Simulation summary

Task: estimate the r2SCAN result for GeSi7 (R3m).
Answer: mean atomic volume 20 Å3/atom

Q: What does r2SCAN+rVV10 give for cubic V3Ge (110) covered by fcc Al (111), coincidence cell 4?
A: The W_sep is 4.32 J m-2, the shortest film–substrate distance is 2.54 Å and the contact potential difference Φ(film) − Φ(substrate) is 0.278 eV.

Q: What does r2SCAN+rVV10 with HSE06 band edges give for monolayer WSi2N4 on Ti2CCl2 (remark: this method failed a lab check: a barrier's change between two contacts, against spectra)?
A: The Schottky barrier height for electrons is 2.00 eV and the Schottky barrier height for holes is 0.698 eV.

Q: What does r2SCAN+rVV10 give for zinc-blende GeSi (F-43m)?
A: The volumetric mass density is 3.95 g cm⁻³, the energy above the convex hull of competing phases is 13 meV atom⁻¹ and the E_coh per atom is 4.43 eV/atom.

Q: What does r2SCAN+rVV10 give for cubic ZrRh3 (100) covered by bcc Na (100)?
A: The W_sep is 1.51 J m-2, the shortest film–substrate distance is 2.77 Å and the contact potential difference Φ(film) − Φ(substrate) is -2.12 eV.

Task: estimate the r2SCAN+rVV10 result for P-3m1 HfS2(0001) on R-3 ZnPdF6(0001).
Answer: W_sep 0.294 J m-2, shortest film–substrate distance 2.89 Å and interface dipole -1.60 eV

Task: estimate the r2SCAN+rVV10 result for pyrochlore La2Zr2O7 (110) covered by fcc Cu (110), coincidence cell 2.
Answer: shortest film–substrate distance 1.92 Å and interface dipole 1.53 eV

Q: What does r2SCAN+rVV10 with HSE06 band edges give for a cubic ScNiBi (110)/cubic InP (110) junction?
A: The ΔEv (film relative to the substrate) is 1.69 eV and the ΔEc (film relative to the substrate) is 0.515 eV.